Calculated properties

Calculations on rhombohedral lithium thioantimonite (Li3SbS3) (space group #148) with LAK (remark: doubtful: it includes the strain energy of another functional's geometry) yield a heat of formation of -1.1 eV per atom.